Calculated properties

Compound & Space group & Case & Functional & Result \\
\hline
Co3B & Pnma & (100) surface, ending in Co over B & r²SCAN & shift of the outer Co atoms toward the vacuum, relative to the slab midplane -0.21 Å \\
SrCu$_{2}$O$_{3}$ & Cmmm & (1 1 0)-oriented surface, terminated by a half-occupied layer of O, with Cu, O and Sr beneath & r²SCAN & shift of the outer O atoms toward the vacuum, relative to the slab midplane -0.09 Å \\
CuAl2-type iron digermanide & - & (1 0 1)-oriented surface, Ge-terminated, with Fe beneath & r²SCAN & shift of the outer Ge atoms toward the vacuum, relative to the slab midplane -0.10 Å \\
SrSbSe$_{2}$F & P4/nmm & (1 1 1)-oriented surface, terminated by a half-occupied layer of F, with SbSe beneath & r²SCAN+rVV10 & shift of the outer F atoms toward the vacuum, relative to the slab midplane -0.21 Å \\
Y$_{4}$Co$_{4}$Ga & C2/m & (0 1 0)-oriented surface, Y$_{4}$Co$_{4}$Ga-terminated, with Y$_{4}$Co$_{4}$Ga beneath & r²SCAN & shift of the outer Y atoms toward the vacuum, relative to the slab midplane 0.02 Å; shift of the outer Ga atoms toward the vacuum, relative to the slab midplane 0.06 Å \\
RuGa$_{2}$ & Fddd & (1 1 1)-oriented surface, Ga-terminated, with Ga and Ru beneath & r²SCAN & shift of the outer Ga atoms toward the vacuum, relative to the slab midplane -0.19 Å \\
CoPd$_{3}$ & P4/mmm & (1 0 0)-oriented surface, terminated by a half-occupied layer of CoPd, with 2 Pd beneath & r²SCAN & shift of the outer Co atoms toward the vacuum, relative to the slab midplane -0.33 Å; shift of the outer Pd atoms toward the vacuum, relative to the slab midplane -0.13 Å \\
rock-salt yttrium monobismuthide & Fm$\bar{3}$m & (1 0 0)-oriented surface, YBi-terminated, with YBi beneath & r²SCAN+rVV10 & shift of the outer Y atoms toward the vacuum, relative to the slab midplane -0.13 Å; shift of the outer Bi atoms toward the vacuum, relative to the slab midplane 0.14 Å \\